Calculated properties

GeSe3Tl2 [P-1], (001) biaxial strain, ε_∥ = +1.5%, ε_⊥ = 0 by DFT-r2SCAN => average nearest-neighbor distance ⟨d_NN⟩ 2.614 Å, minimum first-shell distance around Ge 2.320 Å, distance from germanium to the furthest atom in its first coordination sphere 2.420 Å